Computed values

DFT (PBEsol) predicts that SnCu2Ag in Amm2 has an electronic density of states near the Fermi level (within about 0.2 eV) of 0.262 states/eV per atom, a G_H of 36.36 GPa, an E_Hill of 98.71 GPa, a ν (Hill average) of 0.358, an isotropic aggregate V_P of 4.148 km/s and a polycrystalline shear wave velocity of 1.953 km/s. rev-vdW-DF2 gives IrHf2 in I4/mcm an electronic density of states near the Fermi level (within about 0.2 eV) of 0.890 states/eV per atom. r2SCAN+rVV10 predicts that Hf2Bi in I4/mmm has an electronic density of states near the Fermi level (within about 0.2 eV) of 0.778 states/eV per atom. GAM gives ZrMo3C4 in I4/mmm an electronic density of states near the Fermi level (within about 0.2 eV) of 0.564 states/eV per atom. DFT (PBEsol) gives MgGe2HgTe4 in P2/m (on the lattice of MgSn2HgTe4) an electronic density of states near the Fermi level (within about 0.2 eV) of 0.278 states/eV per atom. optB86b-vdW predicts that AuCuPd2V6 in Amm2 (-3% uniaxial strain along [001]) has an electronic density of states near the Fermi level (within about 0.2 eV) of 0.881 states/eV per atom. HSE06 hybrid DFT predicts that InGa3P3Bi in R3m has an electronic density of states near the Fermi level (within about 0.2 eV) of 0.253 states/eV per atom. r2SCAN+SOC predicts that AlGa3AsSb3 in P3m1 (-1% uniaxial strain along [11-20]) has an electronic density of states near the Fermi level (within about 0.2 eV) of 0.021 states/eV per atom, a ΔE vs. the undeformed cell of 0.801 meV per atom and a σ_uniaxial (tensile > 0) of -0.942 GPa. HSE06 hybrid DFT gives Sn2Nb in I4/mmm an electronic density of states near the Fermi level (within about 0.2 eV) of 0.324 states/eV per atom and a mean carrier speed at the Fermi energy of 6.834 10⁵ m/s. mTASK gives Mn2MoO6 in P-31m an electronic density of states near the Fermi level (within about 0.2 eV) of 0.190 states/eV per atom, a spin polarization P close to the Fermi level of 100 % and a maximum spin magnetic moment on a single atom of 3.587 μ_B. WC predicts that CdZnZrLa in I4/mmm has an electronic density of states near the Fermi level (within about 0.2 eV) of 0.940 states/eV per atom. r2SCAN+rVV10 gives Ga5FeSc in P4/mmm an electronic density of states near the Fermi level (within about 0.2 eV) of 0.424 states/eV per atom. DFT (PBEsol) gives LaPtO4 in P-1 an electronic density of states near the Fermi level (within about 0.2 eV) of 0.559 states/eV per atom, a G_H of 32.77 GPa, an E_Hill of 88.08 GPa, a ν (Hill average) of 0.344, an isotropic aggregate V_P of 4.197 km/s and a polycrystalline shear wave velocity of 2.048 km/s. DFT (PBEsol) gives Ge4Si3C in Pm (-3.6% biaxial strain in the (100) plane, other dimensions held) an electronic density of states near the Fermi level (within about 0.2 eV) of 0.181 states/eV per atom, a ΔE vs. the undeformed cell of 33.32 meV per atom and a mean in-plane stress (negative in compression) of -8.397 GPa. SCAN+rVV10 predicts that Al2Ag2Mg in C2/m has an electronic density of states near the Fermi level (within about 0.2 eV) of 0.260 states/eV per atom. DFT (PBEsol) predicts that Sr2PdZnN in P4/mmm has an electronic density of states near the Fermi level (within about 0.2 eV) of 0.351 states/eV per atom, a G_H of 34.67 GPa, an E_Hill of 87.38 GPa, a stiffness matrix element C11 of 109.9 GPa, a stiffness matrix element C12 of 26.40 GPa and a stiffness matrix element C13 of 34.73 GPa.